* surface reaction MoO₂Br₂_ads → MoO₂Br_ads + Br_ads on Mo(110) with 14.3 × 10¹⁴ cm⁻² of preadsorbed Zn, lateral cell area: 1.12 nm²: optB88-vdW//rev-vdW-DF2 (remark: the same calculation in rev-vdW-DF2 missed its lab check on clean surfaces' barriers; the barrier may be far too high, as the path may not begin at the reactant's lowest pose; DFT didn't follow the whole path) activation energy from the adsorbed reactant 0.48 eV, energy of the activated complex relative to the reactant in the gas phase -0.97 eV
* amorphous TiO₂ with 4.1 OH/nm², reaction O-H* + Hf(MeCp)2Me(OMe) → O-Hf(MeCp)2Me* + MeOH (Hf(MeCp)2Me(OMe) = methoxo(methyl)bis(methylcyclopentadienyl)hafnium), at a gas pressure of 10 Pa, in a 1.46 nm² simulation cell: transition-state theory on rev-vdW-DF2//r2SCAN+rVV10 (remark: this method missed its lab check on sticking probabilities; one patch of a glass that a learned potential made; with estimated vibrations) Arrhenius Ea of the reaction from the adsorbed state at 250 °C 0.33 eV, log k (base 10, k in s⁻¹) for the surface reaction from the adsorbed state at 250 °C 11.3, log kb (base 10, backward reaction, s⁻¹) at 250 °C 9.9, log10 of the reactive sticking coefficient at 250 °C -0.1
* substitutional Mn on the Al site at the Σ5 (310)[001] symmetric tilt grain boundary in L1₂-ordered Al₃Sc, Al-site substitution, d = 2.5 Å from the GB plane, GB area per solute 1.06 nm²: r²SCAN (remark: not checked against measurements) ΔE_seg from a substitutional site in bulk Al₃Sc (negative = attractive) -0.61 eV
* Al(C₂H₅)₂Cl(ads) on NiAl(110) with Al/Ni termination: detailed balance with unit sticking on rev-vdW-DF2 (remark: this method missed its lab check on binding energies) log10 k_des (s⁻¹) at 200 °C 3.9, log10 k_des (s⁻¹) at 300 °C 6.3, log10 k_des (s⁻¹) at 400 °C 7.9
* amorphous 4:2:3 indium-gallium-zinc oxide, Ga atom (neighbours O at 1.85, 1.85 and 1.89 Å; H at 1.60 Å; nearest metal Zn at 2.89 Å; 1.6 Å from the defect) at interstitial H (charge -1; as H on metal; nearest metals Ga at 1.6 Å, Zn at 2.0 Å, In at 2.7 Å, Zn at 3.0 Å and Zn at 3.3 Å): LAK on r2SCAN geometries (remark: such values missed their lab check; a learned potential made the glass; usually not the lowest form at this charge; the sign means little, as η is near 1) ⁷¹Ga C_Q 26.6 MHz, quadrupole asymmetry parameter η 0.92
* Si2N2O in Cmc21, vacancy of N next to a vacancy of Si, charge 0, spin 1/2, about C1 symmetry, nucleus: Si with 1 O at 1.63 Å and 3 N at 1.72 to 1.73 Å, 3.71 Å from the atom with the most spin: r2SCAN on HSE06 geometries local spin population from Voronoi analysis 0.001 electrons
* hydroxylated α-Al2O3(0001), with 5.1 terminal OH and 5.1 bridging OH per nm², reaction O-H* + HfCl4 → O-HfCl3* + HCl (first ligand exchange), lateral cell size 1.37 nm²: transition-state theory on RPBE//r2SCAN+rVV10 (remark: r2SCAN+rVV10 missed its lab check on barriers; a higher saddle may lie on the way; other bonds change too) base-10 logarithm of the forward reaction rate constant (s⁻¹) from the adsorbed complex at 100 °C -17.6, base-10 logarithm of the forward reaction rate constant (s⁻¹) from the adsorbed complex at 200 °C -11.3, base-10 logarithm of the forward reaction rate constant (s⁻¹) from the adsorbed complex at 300 °C -7.2, base-10 logarithm of the forward reaction rate constant (s⁻¹) from the adsorbed complex at 400 °C -4.4
* cyclo[C(CH₃)(O)CHCHCHCH]_ad → CH₃C(O)CHCHCHCH_ad on the (0001) surface of Ru: optB88-vdW//rev-vdW-DF2 (remark: not checked against measurements) energy change of the surface reaction, each species adsorbed on its own -0.47 eV